At the r2SCAN, with independent particles level, Ba2BiAlTe3Se2 [Pnma, No. 62] (gap: own, wavelength: 248, period: 100, width: 30, height: 150) shows a n_film(248 nm) of 2.54 and a k_film(248 nm) of 2.00.
According to r2SCAN with the gap of HSE06, with independent particles, delafossite AgRhO2 [R-3m, No. 166] (gap: HSE06, wavelength: 248, period: 100, width: 30, height: 150) has a n_film(248 nm) of 2.83 and a k_film(248 nm) of 1.44.
According to PBEsol with the gap of HSE06, with independent particles, ZnTiN2 [P3m1, No. 156] (gap: HSE06, wavelength: 248, period: 100, width: 30, height: 150) has a n_film(248 nm) of 2.92 and a k_film(248 nm) of 1.45.
At the PBEsol with the gap of HSE06, with independent particles level, BaSrZnMoO6 [F-43m, No. 216] (gap: HSE06, wavelength: 248, period: 100, width: 30, height: 150) shows a n_film(248 nm) of 3.04 and a k_film(248 nm) of 0.98.
At the PBEsol, with independent particles level, La2NiSe2S2 [I4/mmm] (gap: HSE06, wavelength: 248, period: 100, width: 30, height: 150) shows a n_film(248 nm) of 2.56 and a k_film(248 nm) of 2.30.
At the PBEsol with the gap of HSE06, with independent particles level, Sr3PbMg2Mo2O12 [P42/n, No. 86] (gap: HSE06, wavelength: 248, period: 100, width: 30, height: 150) shows a n_film(248 nm) of 1.86 and a k_film(248 nm) of 1.38.
According to r2SCAN, with independent particles, Ba2Ta5Nb10O32 [P-1, No. 2] (gap: HSE06, wavelength: 248, period: 100, width: 30, height: 150) has a n_film(248 nm) of 3.01 and a k_film(248 nm) of 1.37.
At the r2SCAN with the gap of HSE06, with independent particles level, Al3Te5 [P21, No. 4] (gap: HSE06, wavelength: 248, period: 100, width: 30, height: 150) shows a n_film(248 nm) of 2.91 and a k_film(248 nm) of 2.04.
At the r2SCAN with the gap of HSE06, with independent particles level, BaBi3O4SeI [Pm, No. 6] (gap: HSE06, wavelength: 248, period: 100, width: 30, height: 200) shows a n_film(248 nm) of 2.83 and a k_film(248 nm) of 1.56.
At the r2SCAN, with independent particles level, Zr3TiTa16N24 [P312] shows a n_film(248 nm) of 2.78.
According to r2SCAN, with independent particles, La3NiIr2P3 [I41md, No. 109] (gap: HSE06, wavelength: 248, period: 100, width: 30, height: 150) has a n_film(248 nm) of 2.40 and a k_film(248 nm) of 1.77.
According to PBEsol with the gap of HSE06, with independent particles, CdZr4N6 [C2/m] (gap: HSE06, wavelength: 248, period: 100, width: 30, height: 150) has a n_film(248 nm) of 3.03 and a k_film(248 nm) of 1.84.
At the r2SCAN, with independent particles level, Ba3HfTa2S9 [P63/mmc] (gap: own, wavelength: 248, period: 100, width: 30, height: 150) shows a n_film(248 nm) of 2.24 and a k_film(248 nm) of 1.30.